First-principles data

Q: What does HISS give for a regular Hf-O bond near the interface of HfO2 on In-terminated InAs(001) (3.2 Å into the amorphous HfO2 from interface 1, the upper cation-terminated (001) face of InAs against HfO2, total charge 0, reaction: among the atoms of Hf-O + H2, a step that breaks In-O, In-O, O-Hf, O-Hf, Hf-O and H-H and forms In-O, In-H, O-Hf, O-H, O-Hf, Hf-O and Hf-O) (remark: one path at one site in one model; a more direct path may be much lower; not checked against measurements)?
A: The energy of the transition state relative to the neutral site alone and H2 in the gas is 1.36 eV.

Q: What does r2SCAN+rVV10 give for a regular Hf–O bond near the a-HfO₂/a-SiO₂ interface (model 2) (0.9 Å into the amorphous HfO2 from interface 1, total charge 0, reaction: among the atoms of Hf-O + H2, a step that breaks Hf-O and H-H and forms Hf-O, Hf-H, Hf-O and O-H) (remark: one path at one site in one model; a more direct path may be much lower; may include a change elsewhere in the stack; not checked against measurements)?
A: The energy of the transition state relative to the neutral site alone and H2 in the gas is 1.74 eV.